DFT results

Within r2SCAN+rVV10, HgGaSbTe [R3m] is found to have a crystallographic density D_x of 6.88 g cm⁻³, an energy relative to competing phases of 29 meV per atom and an energy of cohesion of 2.45 eV/atom. Experimentally, Co3B (Pnma) has a density of 8.13 g/cm³ (orthorhombic). orthorhombic tricobalt boride (Co₃B) [Pnma] was studied in r²SCAN, where its crystallographic density D_x equals 8.43 g cm⁻³, its energy relative to competing phases equals 36 meV per atom, its energy of cohesion equals 5.20 eV/atom and its DOS at E_F equals 0.78 per eV per atom. monoclinic LaYV₂O₆ [P2₁/m] was studied in r²SCAN, where its crystallographic density D_x equals 6.05 g cm⁻³, its energy relative to competing phases equals 14 meV per atom and its energy of cohesion equals 6.72 eV/atom. Within r²SCAN, orthorhombic Th₅Si₄ [Pnma] is found to have a crystallographic density D_x of 9.07 g cm⁻³, an energy relative to competing phases of 28 meV per atom, an energy of cohesion of 6.05 eV/atom and a DOS at E_F of 0.80 per eV per atom. Experimentally, SrMgB2O5 (P21/c) has a density of 3.499 g/cm³ (calculated from X-ray cell, X-ray diffraction). Within r²SCAN, monoclinic SrMgB₂O₅ [P2₁/c] is found to have a crystallographic density D_x of 3.51 g cm⁻³, an energy relative to competing phases of -1 meV per atom and an energy of cohesion of 6.27 eV/atom. hexagonal BaGd₄Si₃O₁₃ [P6₃] was studied in r²SCAN, where its crystallographic density D_x equals 6.34 g cm⁻³, its energy relative to competing phases equals 4 meV per atom and its energy of cohesion equals 6.78 eV/atom. Pt4Zn5 [I4/mmm] was studied in r²SCAN, where its crystallographic density D_x equals 14.04 g cm⁻³, its energy relative to competing phases equals 202 meV per atom, its energy of cohesion equals 3.73 eV/atom and its DOS at E_F equals 0.41 per eV per atom. Cr22VReO72 [Cm] was studied in r2SCAN+rVV10, where its crystallographic density D_x equals 3.19 g cm⁻³, its energy relative to competing phases equals 59 meV per atom and its energy of cohesion equals 4.80 eV/atom.